First-principles data

PET-MAD-S 1.6 (machine-learned potential) gives MgGaAlSe2TeS [P1, No. 1] (P1 order with 50% unlike pairs) an energy per atom referenced to the P1-ordered phase with 100% unlike pairs of 7.567 meV atom⁻¹.
r2SCANh gives ZnInGaSe3Te [P1, No. 1] (P1 order with 67% unlike pairs) (remark: doubtful: it includes the strain energy of another functional's geometry) an energy per atom referenced to the P1-ordered phase with 100% unlike pairs of 5.776 meV atom⁻¹.